## HfTiMoPd in P4mm, +2.4% biaxial strain in the (001) plane
SCAN results
density of states N(E) averaged over approximately EF ± 0.2 eV: 0.689 states/eV per atom
average electron speed at the Fermi level: 3.806 10⁵ m/s
E(ε) − E(0): 17.49 meV atom⁻¹
direction-averaged in-plane stress σip (positive for tension): 7.078 GPa

## SrAg2Si2 in #139, biaxially strained by +2% in the (001) plane, cell otherwise fixed
LDA results
density of states N(E) averaged over approximately EF ± 0.2 eV: 0.319 states/eV per atom